Calculated properties

formula	symmetry	case	method	remark	result
tetragonal Bi₂Na₂O₂SSe	#99	+0.75% strain applied along the [001] axis	LDA	-	energy relative to the unstrained cell 0.233 meV/atom; uniaxial stress, positive in tension 0.534 GPa
tetragonal TlCs₄Cl₅	#79	uniaxial ε_[100] = +2.4%, ε⊥ = 0	LDA	-	energy relative to the unstrained cell 2.506 meV/atom; uniaxial stress, positive in tension 0.884 GPa
wurtzite InP	P63mc	-1.5% biaxial strain in the (10-10) plane	GFN1-xTB (tight binding)	-	energy relative to the unstrained cell 4.401 meV/atom; mean in-plane stress, positive in tension -1.755 GPa
cubic FeVSb	-	uniaxial ε_[001] = +1.5%, ε⊥ = 0	PET-OMat-S (machine-learned potential)	-	energy relative to the unstrained cell 2.967 meV/atom; uniaxial stress, positive in tension 3.842 GPa
rhombohedral Zn₂SSe	#160	+2% (0001) biaxial strain	optB88-vdW	-	energy relative to the unstrained cell 6.431 meV/atom; mean in-plane stress, positive in tension 2.421 GPa
B-Ta₂O₅	-	-0.5% (001) biaxial strain	PBEsol	-	energy relative to the unstrained cell 0.514 meV/atom; mean in-plane stress, positive in tension -1.372 GPa
orthorhombic CaBa₃Te₄	#65	-2% (001) biaxial strain	LDA	-	energy relative to the unstrained cell 7.096 meV/atom; mean in-plane stress, positive in tension -1.486 GPa
rhombohedral Sb₂S₂Te	#166	+1.5% (0001) biaxial strain	r2SCAN+D4	-	energy relative to the unstrained cell 3.613 meV/atom; mean in-plane stress, positive in tension 1.399 GPa
zinc-blende ZnTe	-	+4.5% shear, axes [001] and [110]	optB88-vdW	-	energy relative to the unstrained cell 4.882 meV/atom; shear stress 1.184 GPa
Ga3Al3TeSe2S3	P31m	+2% biaxial strain in the (0001) plane, other dimensions held	rVV10	-	energy relative to the unstrained cell 6.905 meV/atom; mean in-plane stress, positive in tension 2.114 GPa
Pb3Sn3Se2Te4	C2/m	-3% biaxial strain in the (010) plane	r2SCAN	-	energy relative to the unstrained cell 16.03 meV/atom; mean in-plane stress, positive in tension -2.840 GPa
scrutinyite (PbO₂)	-	-1% strain applied along the [100] axis	r2SCAN	-	energy relative to the unstrained cell 0.386 meV/atom; uniaxial stress, positive in tension -0.878 GPa
monoclinic HfCs₂Cl₄Br₂	#12	+3% (100) biaxial strain	optB88-vdW	-	energy relative to the unstrained cell 5.236 meV/atom; mean in-plane stress, positive in tension 0.800 GPa
cubic GaGd₃O	#221	-2.4% strain applied along the [001] axis	MACE-MPA-0 (machine-learned potential)	not the ground state	energy relative to the unstrained cell 5.290 meV/atom; uniaxial stress, positive in tension -3.265 GPa
D019 Co₃W	#194	-1% (0001) biaxial strain	HSE06	doubtful	energy relative to the unstrained cell 4.673 meV/atom; mean in-plane stress, positive in tension -6.731 GPa
rhombohedral Al₃GaBP₅	#160	-2% (0001) biaxial strain	PET-OMat-S+D3(BJ) (machine-learned potential)	-	energy relative to the unstrained cell 9.274 meV/atom; mean in-plane stress, positive in tension -4.069 GPa
B3 BeSe	-	-1.5% (001) biaxial strain	r2SCAN	-	energy relative to the unstrained cell 3.750 meV/atom; mean in-plane stress, positive in tension -2.313 GPa
cubic NbGaBa₂O₆	#225	+3% (111) biaxial strain	r2SCAN	-	energy relative to the unstrained cell 25.38 meV/atom; mean in-plane stress, positive in tension 9.853 GPa
tetragonal Mg₄Na₂Cs₂SbAs₃	#107	-3.6% (001) biaxial strain, out-of-plane dimension fixed	r2SCAN	-	energy relative to the unstrained cell 17.85 meV/atom; mean in-plane stress, positive in tension -2.809 GPa
monoclinic Cu₃AsTe₂Se₂	#5	uniaxial ε_[001] = +3%, ε⊥ = 0	SevenNet-l3i5 (machine-learned potential)	-	energy relative to the unstrained cell 4.800 meV/atom; uniaxial stress, positive in tension 2.067 GPa
orthorhombic BaSi2	Pnma	+0.8% biaxial strain in the (010) plane	SG4	-	energy relative to the unstrained cell 0.640 meV/atom; mean in-plane stress, positive in tension 0.492 GPa
CaScCu2Pb2	P-3m1	+1.5% biaxial strain in the (0001) plane	SevenNet-0 (machine-learned potential)	-	energy relative to the unstrained cell 3.733 meV/atom; mean in-plane stress, positive in tension 1.721 GPa
cubic CdMgRb₂F₆	#225	+2.25% (001) biaxial strain, out-of-plane dimension fixed	PBEsol	-	energy relative to the unstrained cell 7.059 meV/atom; mean in-plane stress, positive in tension 3.130 GPa
tetragonal Al₄AsSb₃	#115	-1% strain applied along the [100] axis	r2SCAN	-	energy relative to the unstrained cell 0.810 meV/atom; uniaxial stress, positive in tension -0.941 GPa
Ti3C2N	P-3m1	+0.8% uniaxial strain along [1-100]	SevenNet-l3i5 (machine-learned potential)	-	energy relative to the unstrained cell 0.794 meV/atom; uniaxial stress, positive in tension 3.165 GPa
rhombohedral Ca₂Sr₆N₄Se	#160	+0.8% (0001) biaxial strain	r2SCAN	-	energy relative to the unstrained cell 0.816 meV/atom; mean in-plane stress, positive in tension 0.602 GPa
hexagonal MgCN₂	#194	+2.25% shear, axes [11̄00] and [0001]	LDA	-	energy relative to the unstrained cell 0.059 meV/atom; shear stress 0.084 GPa
half-Heusler IrTaGe	-	+1% (110) biaxial strain	rSCAN	-	energy relative to the unstrained cell 3.732 meV/atom; mean in-plane stress, positive in tension 3.440 GPa
trigonal Ga₅InAs₆	#157	-1.5% strain applied along the [112̄0] axis	r2SCAN	-	energy relative to the unstrained cell 1.913 meV/atom; uniaxial stress, positive in tension -1.728 GPa
rhombohedral GaIn₂Y₂N₅	#166	-2.25% (101̄0) biaxial strain, out-of-plane dimension fixed	r2SCAN	-	energy relative to the unstrained cell 18.20 meV/atom; mean in-plane stress, positive in tension -10.76 GPa
SnGeSi6	P-42m	-2.4% biaxial strain in the (001) plane	PBEsol	-	energy relative to the unstrained cell 11.70 meV/atom; mean in-plane stress, positive in tension -3.704 GPa
beta-BiAsO₄	-	-0.5% (110) biaxial strain	r2SCAN	-	energy relative to the unstrained cell 0.378 meV/atom; mean in-plane stress, positive in tension -0.959 GPa